Calculated properties

According to r2SCAN+D4, averaged at 300 K, 3R-GaSe has an avg. mh* of 0.40 m0. When GaSe (phase not stated) is measured, the hole mass is 0.5 m_e (density-of-states, approximate value, p-type, Hall constant).